Calculated properties

gas-phase ion-pair formation e⁻ + SiMe3(StBu) → SiMe2(StBu)⁺ + CH3⁻ + e⁻ | CCSD(T)//ωB97X-D3(BJ) (remark: not checked against measurements) | thermochemical threshold energy at 0 K 9.64 eV
the reaction Si(CH3)2(OCH(CH2N(CH3)2)(CH3))* → Si(CH3)(OCH(CH2N(CH3)2)(CH3))* + CH3* on Ni(111) | optB88-vdW//rev-vdW-DF2 (remark: the same calculation in rev-vdW-DF2 missed its lab check) | activation barrier from the adsorbed reactant 0.63 eV
reaction Ir(MeCp)(chd)* → Ir(chd)* + (MeCp)* on Ir(100), chd: 1,3-cyclohexadiene | harmonic transition-state theory on optB88-vdW//rev-vdW-DF2 (remark: the same calculation in rev-vdW-DF2 missed its lab check on barriers) | log10 of the backward rate constant in s⁻¹ (300 °C, per site at unit coverages) -3.4 | log10 of the reaction probability per collision from the gas (300 °C) 0.0
CH3CH2OH* → CH3CH2O* + H* on Mo(110) precovered with 2.7 CH2CHCH2/nm², supercell area of 1.12 nm² | rev-vdW-DF2 (remark: not checked against measurements) | reaction energy (each species adsorbed separately) -1.60 eV
dissociation of adsorbed SiH3OC(CH3)(CHC(CH3)(O)) into acac* and SiH3* on Rh(100), acac: acetylacetonate | rev-vdW-DF2 (remark: this method missed its lab check; it probably has a faster way to split; only an estimate, as no saddle converged; a reactant or product has no intact minimum) | energy of the transition state relative to the gas-phase reactant -1.02 eV
amorphous Ga-Zn oxide (Ga:Zn = 1:5), O atom (bonded to 1 Ga and 2 Zn at 1.81 to 1.99 Å), defect-free, quenched sample 3 | r2SCAN (remark: such values missed their lab check; a learned potential made the glass) | quadrupole coupling C_Q of ¹⁷O -4.15 MHz | field-gradient asymmetry η 0.87
sapphire (aluminium oxide), Ga_{Al}-Zr_{Al} pair, charge 0, spin 1/2, about C1 symmetry, nucleus: Ga with 6 O at 1.89 to 2.08 Å, part of the defect, 2.85 Å from the atom with the most spin | HSE06 (remark: this charge is never the stable one) | quadrupole coupling eQVzz/h of ⁶⁹Ga 13.4 MHz | field-gradient asymmetry η 0.08 | net spin on the atom (in its Voronoi cell) 0.002 electrons | net d spin on the atom (in its PAW sphere) 0.001 electrons
Si–Ge bond oxidation by peracetic acid in water (SiF3–Ge(SiH3)3 cluster model of SiGe), microsolvated by 3 additional H2O, c(etchant) = 1 mol/L, oxidation in multiple steps | PBE0-D3(BJ)/SMD//B3LYP-D4 (remark: this method missed its lab check; ωB97M-V's barriers for Ge and SiGe are far above those from measured etch rates) | Gibbs energy barrier at 25 °C (largest rise from the reactants or any minimum reached first) 46.2 kJ/mol | log10 of the Eyring rate per bond in s⁻¹ (25 °C, 1 mol/L of etchant) 4.7
monoclinic ZrO2 in P21/c, N on O's site next to N on O's site, charge +3, spin 1/2, on the O site with 3 Zr at a mean 2.09 Å and the O site with 3 Zr at a mean 2.09 Å, about C1 symmetry, nucleus: O with 4 Zr at 2.10 to 2.39 Å, 2.72 Å from the atom with the most spin | PBEsol on HSE06 geometries | isotropic ¹⁷O hyperfine coupling a -3.43 MHz | axial ¹⁷O hyperfine coupling b (A∥ = a + 2b) -1.60 MHz | quadrupole coupling eQVzz/h of ¹⁷O 0.62 MHz | net spin on the atom (in its Voronoi cell) 0.011 electrons
diamond-cubic Ge in Fd-3m, Si on Ge's site next to interstitial F, in its lowest form at each charge | HSE06 | relaxation volume (charge +1, Fermi level at the valence band top) 15.1 Å³ | relaxation volume (charge +1, Fermi level at the conduction band bottom) 23.3 Å³ | slope of the formation energy with tensile biaxial strain in the (001) plane (charge +1, Fermi level at the valence band top) -89 meV/% | slope of the formation energy with tensile strain under uniaxial stress along [110] (charge +1, Fermi level at the valence band top, minimum over orientations) -84 meV/% | slope of the formation energy with tensile strain under uniaxial stress along [110] (charge +1, Fermi level at the valence band top, maximum over orientations) -3 meV/%
gallium(III) nitride, Os_{Ga} defect, most stable geometry for each charge state | HSE06 (remark: not checked against measurements) | relaxation volume (charge +1, Fermi level at the valence band top) 3.7 Å³ | relaxation volume (charge +1, Fermi level at the conduction band bottom) 9.8 Å³ | slope of the formation energy with tensile biaxial strain in the (001) plane (charge +1, Fermi level at the valence band top) -117 meV/% | slope of the formation energy with tensile strain under uniaxial stress along [100] (charge +1, Fermi level at the valence band top) -40 meV/%
the reaction HCOOH* → CHOH* + O* on Ru(0001) precovered with 2.9 PF3 per nm², 1.02 nm² cell | harmonic transition-state theory on optB88-vdW//rev-vdW-DF2 (remark: the same calculation in rev-vdW-DF2 missed its lab check on clean surfaces' barriers; an adsorbed state may be short-lived) | log10 of the backward rate constant in s⁻¹ (300 °C, per site at unit coverages) 2.4